Calculated properties

orthorhombic In4AgNi7 (space group Imm2) (pressurized to 2.5 GPa) was studied in DFT (r2SCAN), where its average volume per atom equals 14.1 Å3/atom.